Calculated properties

Q: What does HSE06 on r2SCAN+rVV10 geometries give for a free-standing (011) slab of polar orthorhombic (Pca21) Hf₀.₅Zr₀.₅O₂ with 8 cation layers (polar axis c, Hf and Zr in alternate planes, with 3 × (O replaced by NH) on each face per 37 Å² cell) (remark: not checked against measurements; includes the effect of the field from its faces' net charge; the bare film is only metastable; it may have no barrier to the lower form; only metastable)?
A: The substitution energy relative to the clean slab, per O replaced by NH, with NH₃ as reactant and H₂O as by-product (negative if exothermic) is 0.938 eV.

Task: estimate the harmonic transition-state theory on optB88-vdW//rev-vdW-DF2 result for the reaction Al(C2H5)(dmap)* → Al(dmap)* + C2H5* on Al/Cu-terminated η2-CuAl(001) (axes b < c < a) (dmap: 1-dimethylamino-2-propoxide) (remark: the same calculation in rev-vdW-DF2 missed its lab check on barriers).
Answer: log10 of the forward rate constant in s⁻¹ at 200 °C 3.5, log10 of the forward rate constant in s⁻¹ at 300 °C 5.1, log10 of the forward rate constant in s⁻¹ at 400 °C 6.2 and log10 of the site-normalized backward rate constant in s⁻¹ at unit coverages, 300 °C 3.9